We ran GGA-PBEsol on cubic CdLu2Se4 in Fd-3m, no. 227 (+1.5% biaxial strain in the (110) plane) and found that its electron effective mass is 0.13 m₀.
We ran optB88-vdW on Ga3Al3NAs5 in Pmm2 (+1.6% biaxial strain in the (001) plane) and found that its electron effective mass is 0.19 m₀.
We ran PBE+D3 on Ruddlesden-Popper Sr2SnO4 in I4/mmm (-2% biaxial strain in the (100) plane) and found that its electron effective mass is 0.37 m₀.
We ran DFT-LDA on InAlO3 in P63/mmc and found that its electron effective mass is 0.28 m₀.